Computed values

With r2SCAN, we obtain for Ir3Mg2P in No. 166 a DOS at EF with SOC of 0.42 per eV per atom and a cohesive energy per atom with spin-orbit coupling (SOC) of 4.83 eV atom⁻¹.

Calculations on Mo2W2Nb3 in No. 166 with r2SCAN yield a DOS at EF with SOC of 0.47 per eV per atom.

Calculations on GaHfRu2 in No. 123 with r2SCAN yield a DOS at EF with SOC of 0.46 per eV per atom.

With r2SCAN, we obtain for ZnNi7Sb2 in No. 139 a DOS at EF with SOC of 0.71 per eV per atom.

Calculations on Hf4Fe2Al5 in P2/m with r2SCAN yield a DOS at EF with SOC of 0.51 per eV per atom and a cohesive energy per atom with spin-orbit coupling (SOC) of 4.95 eV atom⁻¹.

With r2SCAN, we obtain for Al3Au2PtZr3 in No. 189 a DOS at EF with SOC of 0.33 per eV per atom.

With r2SCAN, we obtain for SnY4Ge2 in No. 122 a DOS at EF with SOC of 0.08 per eV per atom.

Calculations on Pt4Mg7Y3 in No. 12 with r2SCAN yield a DOS at EF with SOC of 0.53 per eV per atom and a cohesive energy per atom with spin-orbit coupling (SOC) of 3.96 eV atom⁻¹.

Calculations on AuCuPt2 in No. 12 with r2SCAN yield a DOS at EF with SOC of 0.45 per eV per atom.

With r2SCAN, we obtain for Cu3Ir2La3 in No. 63 a DOS at EF with SOC of 0.54 per eV per atom and a cohesive energy per atom with spin-orbit coupling (SOC) of 4.93 eV atom⁻¹.

With r2SCAN, we obtain for Cu2AgSn in Fm-3m a DOS at EF with SOC of 0.21 per eV per atom.

With r2SCAN+U, we obtain for AmFe4Cu3O12 in No. 204 a DOS at EF with SOC of 0.33 per eV per atom.